First-principles data

## C-doped Ir(111)/bcc Ta(110) coincidence interface, area per solute 0.77 nm², surface cell ratio 6:5, relative rotation 19.5°, residual Ta strain 0.8% / -1.3%
RPBE results
remark: not checked against measurements; an idealized interface, with no sites tried inside the Ta
solute binding energy at the most stable site relative to an interstitial site in bulk Ir, negative if bound: -2.38 eV

## H segregated to the Ir(111)/Ru(0001) coherent interface, area per solute 0.77 nm², surface cell ratio 1:1, relative rotation 0°, residual Ru strain 0.5% / 0.5%
RPBE results
remark: not checked against measurements; an idealized interface, with no sites tried inside the Ru
solute binding energy at the most stable site relative to an interstitial site in bulk Ir, negative if bound: -0.33 eV

## nitrogen at the coincidence-lattice interface of iridium (111) with the tantalum-terminated (0001) face of WC-type TaN, ground-state interstitial site, one solute per 1.02 nm² of interface, 16:13 surface-cell match, rotation angle 13.9°, TaN under 2.7% and 2.7% in-plane strain
DFT-r2SCAN results
remark: not checked against measurements; an idealized interface, with no sites tried inside the TaN
solute trapping energy relative to an interstitial site in bulk Ir, negative if trapped: -3.09 eV

## H solute at the Σ9(221)[1$\bar{1}$0] STGB in fcc Ir, 1 solute atom per 0.89 nm²
DFT-r2SCAN results
remark: this method missed its lab check
solute binding energy at the most stable site relative to an interstitial site in bulk Ir, negative if bound: -0.88 eV

## N at the Ir(111)/β-Si$_{3}$N$_{4}$(0001) coincidence interface, areal solute density 1/1.60 nm⁻², commensurate 25:3 surface cells, θ = 30°, ε(Si$_{3}$N$_{4}$) = 3.2%, 3.2%
RPBE results
remark: not checked against measurements; an idealized interface, with no sites tried inside the Si3N4
solute binding energy at the most stable site relative to an interstitial site in bulk Ir, negative if bound: -2.26 eV

## C at the Ir(111)/N-terminated wurtzite AlN(000$\bar{1}$) coincidence interface, areal solute density 1/0.77 nm⁻², commensurate 4:3 surface cells, θ = 30°, ε(AlN) = 1%, 1%
DFT-PBEsol results
remark: not checked against measurements; an idealized interface, with no sites tried inside the AlN
solute binding energy at the most stable site relative to an interstitial site in bulk Ir, negative if bound: -1.57 eV

## B at the coincidence boundary between Ir (111) and Ti (0001), area per solute 1.02 nm², surface cell ratio 16:13, relative rotation 13.9°, residual Ti strain 2.7% / 2.7%
DFT-r2SCAN results
remark: not checked against measurements; an idealized interface, with no sites tried inside the Ti; the interface's composition is only metastable
solute binding energy at the most stable site relative to an interstitial site in bulk Ir, negative if bound: -1.40 eV

## H at the coincidence interface of Ir(111) with N-terminated TiN(111), most stable interstitial site, one solute atom per 1.02 nm², matched at 16:13 surface cells, rotated by 13.9°, TiN strained by 0.8% and 0.8%
DFT-r2SCAN results
remark: not checked against measurements; an idealized interface, with no sites tried inside the TiN
solute trapping energy relative to an interstitial site in bulk Ir, negative if trapped: -1.16 eV

## C at the coincidence-lattice interface between Ir(111) and Si-terminated 3C-SiC(111), areal solute density 1/0.77 nm⁻², commensurate 4:3 surface cells, θ = 30°, ε(SiC) = 1.9%, 1.9%
RPBE results
remark: not checked against measurements; an idealized interface, with no sites tried inside the SiC
solute binding energy at the most stable site relative to an interstitial site in bulk Ir, negative if bound: -0.75 eV

## C at the coincidence interface of Ir(111) with two sheets of graphene, one solute atom per 0.83 nm², matched at 13:16 surface cells, rotated by 13.9°, graphene strained by -0.5% and -0.5%
RPBE+D4 results
remark: not checked against measurements; an idealized interface, with no sites tried inside the graphene
solute binding energy at the most stable site relative to an interstitial site in bulk Ir, negative if bound: -2.21 eV